formula & symmetry & functional & avg. Bader charge (K) [e] & avg. Bader charge (H) [e] & avg. Bader charge (Po) [e] \\
\hline
K3HPo & #221 & r²SCAN+rVV10 & 0.76 & -0.77 & -1.52 \\